First-principles data

| Formula | Symmetry | Case | Theory | Formation energy [eV per atom] |
|---|---|---|---|---|
| monoclinic ordered GeSe0.5Te0.5 | P21/m | two-dimensional structure, 1 layer | rev-vdW-DF2 | -0.09 |